Calculated properties

| formula | case | functional | remark | initial-state In 1s binding-energy shift (relative to its element's mean in the defect-free film) [eV] | initial-state In 1s binding-energy shift (relative to the same atom without the defect) [eV] |
|---|---|---|---|---|---|
| a-InGaZnO4 obtained at a quenching rate of 3 K ps⁻¹ | In atom (bonded to 6 O; to 5 O without the defect; 3.35 Å from the defect) at interstitial H (charge -1; as H on metal; nearest metals Zn at 1.6 Å, In at 1.8 Å, In at 3.4 Å, In at 3.4 Å and Zn at 3.4 Å) | r2SCAN meta-GGA | not checked against measurements; a learned potential made the glass; usually not the lowest form at this charge; includes a lasting rearrangement of the glass; without the cell's charged background, about 0.2 eV higher per unit of positive charge; with the core hole its sign may differ | -0.41 | 0.09 |